DFT results

Formula & Symmetry & Theory & Result \\
\hline
Ga$_{3}$PSe$_{3}$ & Pmn2$_{1}$ & r2SCAN & rms displacement at 298 K (Se, a) 0.115 Å; rms displacement at 298 K (Se, b) 0.099 Å; rms displacement at 298 K (Se, c) 0.101 Å \\
ZnInGaTeSe3 & P1 & r²SCAN+rVV10 & rms displacement at 298 K (Zn, a) 0.119 Å; rms displacement at 298 K (Zn, b) 0.121 Å; rms displacement at 298 K (Zn, c) 0.118 Å; rms displacement at 298 K (In, a) 0.111 Å; rms displacement at 298 K (In, b) 0.109 Å; rms displacement at 298 K (In, c) 0.112 Å \\